formula, symmetry, system, functional, remark, result
vertical MoSe2/W0.75Mo0.25Te2 heterostructure of monolayers, -, -, r2SCAN+rVV10 with HSE06 band edges, this method failed a lab check: barrier for holes, hole barrier from the lower sheet into the upper 0.725 eV
Al5WO9, P-3, -, DFT-r2SCAN, -, density 5.77 g/cm³; energy above competing phases 61 meV/atom; cohesive energy 6.45 eV/atom
ErOsIr, Imma, (301) surface, DFT-r2SCAN, -, surface energy 2.31 J/m2
"CoSn2 (110) (I4/mcm)/MgSb2O6 (101) (P42/mnm) interface, lattice match 2", -, -, r2SCAN+rVV10, -, shortest distance across 1.87 Å; interface dipole -0.833 eV